DFT results

r2SCAN gives caesium beryllium phosphate (CsBePO4) (Pnma) an energy above hull (E_hull) of 0.0 meV per atom, a cohesive energy of the solid of 5.44 eV atom⁻¹ and a calculated density of 3.96 g/cc.